{"compound": "As vacancy near the heterointerface of Al0.25Ga0.75As grown pseudomorphically on GaAs(001)", "system": "0.7 Å into the GaAs from interface 1, at a site bonded to 4 Ga", "method": "HSE", "remark": "one site in one model; a metastable level; this method missed its lab check", "vertical level above valence band of GaAs (charge +1 to 0) [eV]": 1.17, "relaxation energy after the vertical transition (charge +1 to 0) [eV]": 0.43, "vertical level above valence band of GaAs (charge 0 to +1) [eV]": 0.36, "relaxation energy after the vertical transition (charge 0 to +1) [eV]": 0.38, "mass-weighted displacement ΔQ between the charge states (+1/0) [amu^½ Å]": 6.3}
{"compound": "vacant Ga site near the interface of Al2O3 on a GaAs(001) substrate with Ga termination", "system": "3.2 Å into the GaAs from interface 1, the upper cation-terminated (001) face of GaAs against Al2O3, at a site bonded to 4 As", "method": "HSE", "remark": "one site in one model; a metastable level; includes a wider rearrangement of the stack; the defect moves or rebonds away from this site; not converged with the cell's size; this method missed its lab check; includes rebonding", "vertical level above valence band of GaAs (charge 0 to +1) [eV]": 0.41, "relaxation energy after the vertical transition (charge 0 to +1) [eV]": 0.80, "mass-weighted displacement ΔQ between the charge states (+1/0) [amu^½ Å]": 15.3}
{"compound": "Ga substituting for As near the interface of HfO2 on GaAs(110)", "system": "7.3 Å into the GaAs from interface 1, the upper (110) face of GaAs against HfO2, at a site bonded to 4 Ga", "method": "HSE", "remark": "one site in one model; this method missed its lab check", "vertical level above valence band of GaAs (charge 0 to -1) [eV]": 0.63, "relaxation energy after the vertical transition (charge 0 to -1) [eV]": 0.25, "vertical level above valence band of GaAs (charge -1 to 0) [eV]": 0.18, "relaxation energy after the vertical transition (charge -1 to 0) [eV]": 0.19, "mass-weighted displacement ΔQ between the charge states (0/-1) [amu^½ Å]": 3.7}